Simulation summary

## tetragonal Ir3InAl2 (P4/mmm, no. 123)
r2SCAN results
intraband plasma frequency: 5.44 eV
root-mean-square Fermi velocity: 7.25 ×10⁵ m/s
electrical resistivity times electron MFP: 14.2 ×10⁻¹⁶ Ω m²
minimum plasma energy ħω_p: 5.40 eV
highest plasma frequency ω_p in any direction: 5.46 eV
figure of merit ρλ along the optimal transport axis: 11.5 ×10⁻¹⁶ Ω m²

## hexagonal YAu3Zn2 (P63/mmc, no. 194)
r2SCAN results
closest Au–Zn contact distance: 2.66 Å
closest Y–Au contact distance: 3.00 Å

## monoclinic Cu(HSO4)2 (P21/c, no. 14)
r2SCAN shifted to the HSE06 gap results
direct optical absorption onset E_onset at 1 μm⁻¹: 4.24 eV
calculated offset of the absorption onset above the band gap: 0.10 eV
direct optical absorption onset E_onset at 10 μm⁻¹: 4.31 eV
direct contribution to the absorption coefficient at 589 nm: 0.00 per μm
photovoltaic efficiency limit of a 0.5 μm film from direct optical transitions: 0.0 %

## orthorhombic Tb2Al (Pnma, no. 62)
r2SCAN results
mean Bader charge on terbium atoms: 0.97 e
mean Bader charge on aluminum atoms: -1.95 e

## monoclinic K3LiCe2S6 (C2/m, no. 12)
r2SCAN+rVV10 results
energy separation between the two highest valence bands: 0.00 eV

## trigonal Cs3RbMn2Br9 (P-3m1, no. 164)
r2SCAN+U+rVV10 results
site-resolved magnetic moment (Mn): 4.31 μ_B

## hexagonal Ir7Sn4B3 (P63/m, no. 176)
r2SCAN results
CIELAB lightness L*: 74
a*: 0.00
b* (CIELAB color): 4
CIELAB chroma: 4

## triclinic BaLa3Ti4O12 (P1, no. 1)
r2SCAN+U results
band gap pressure coefficient: -25.6 meV/GPa
calculated band-gap deformation potential dE_g/d ln V: 4.20 eV
d ln M/d ln V: 0.53
bulk modulus under hydrostatic loading: 164 GPa

## monoclinic Zr6C2O3N (C2/m, no. 12)
r2SCAN results
intraband plasma frequency: 5.77 eV
root-mean-square Fermi velocity: 7.05 ×10⁵ m/s
electrical resistivity times electron MFP: 11.2 ×10⁻¹⁶ Ω m²
minimum plasma energy ħω_p: 3.60 eV
highest plasma frequency ω_p in any direction: 6.61 eV
figure of merit ρλ along the optimal transport axis: 8.86 ×10⁻¹⁶ Ω m²

## tetragonal MgGa2Sn (P4/mmm, no. 123)
r2SCAN results
formation energy per atom: 0.03 eV/atom

## monoclinic Cs3K2TlF6 (C2/m, no. 12)
r2SCAN shifted to the HSE06 gap results
direct optical absorption onset E_onset at 1 μm⁻¹: 5.60 eV
calculated offset of the absorption onset above the band gap: 0.29 eV
direct optical absorption onset E_onset at 10 μm⁻¹: 5.66 eV
direct contribution to the absorption coefficient at 589 nm: 0.00 per μm
photovoltaic efficiency limit of a 0.5 μm film from direct optical transitions: 0.0 %

## LiCoP2O7 (P21)
r2SCAN+U results
θ_CW: -77 K

## tetragonal Rb2GeCl5F (I4mm, no. 107)
r2SCAN+rVV10 shifted to the HSE06 gap results
long-wavelength limit of the optical refractive index n_∞: 1.70
ε_∞: 2.90
real part of the complex refractive index at 589 nm: 1.73
long-wavelength birefringence: 0.031
double refraction for 589 nm light: 0.033
constringence: 38

## monoclinic C6H2F4 (C2/c, no. 15)
r2SCAN+rVV10 shifted to the HSE06 gap results
refractive index n at 14° from [100] (λ = 589 nm): 1.43
refractive index along the b axis at 589 nm: 1.83
index of refraction at 589 nm for light polarized 38° from the c-axis: 1.86

## orthorhombic SrMg4Al (Pmma, no. 51)
r2SCAN results
optical absorption per unit volume of a small spherical particle in water between 400 and 700 nm: 11 μm²/μm³
optical absorption per unit volume of a small spherical particle in water between 700 and 1350 nm: 2.8 μm²/μm³

## orthorhombic LaAuZn2 (Cmcm, no. 63)
r2SCAN results
reflection dip wavelength λ_dip: 630 nm
dip reflectivity R_dip: 56 %

## monoclinic MnAu3In (P21/m, no. 11)
r2SCAN results
V/N: 17.9 Å³/atom

## tetragonal Y5InSn2 (I4/mcm, no. 140)
r2SCAN results
real relative permittivity (n² − k²) at 633 nm: -0.36
imaginary part of the dielectric constant at a wavelength of 633 nm: 12

## TmMn6Sn6 (P6/mmm)
r2SCAN results
mean Bader charge on thulium atoms: 1.51 e
mean Bader charge on manganese atoms: 0.26 e
mean Bader charge on tin atoms: -0.51 e

## monoclinic Ti2V2O7 (C2/m, no. 12)
r2SCAN+U results
Ti 3d orbital occupancy per atom: 2.0
titanium 3d band centre (filled states only, valence band top at zero): -4.77 eV
V 3d orbital occupancy per atom: 3.1
vanadium 3d band centre (filled states only, valence band top at zero): -2.31 eV
O 2p orbital occupancy per atom: 4.9
oxygen 2p band centre (filled states only, valence band top at zero): -4.16 eV

## hexagonal Sc6MnGa2 (P-62m, no. 189)
r2SCAN results
Ga quadrupolar coupling constant C_Q (absolute value): 44.4 MHz
highest Ga NQR frequency: 22.2 MHz

## MnFeZn (I4mm)
r2SCAN results
optical absorption per unit volume of a small spherical particle in water between 400 and 700 nm: 19 μm²/μm³
optical absorption per unit volume of a small spherical particle in water between 700 and 1350 nm: 5.5 μm²/μm³

## triclinic NaV3O6 (P-1, no. 2)
r2SCAN+U results
electron effective mass at 11° from the a axis: 9.3 m_e
electron effective mass in a direction tilted 12 degrees from the c axis: 16 m_e
m_e* at 4° from the (010) plane normal: 43 m_e

## rhombohedral Zr3TiSe8 (R-3m, no. 166)
r2SCAN+rVV10 results
energy above the convex hull: 25 meV per atom
cohesive energy E_c: 5.18 eV/atom
density: 5.17 g/cc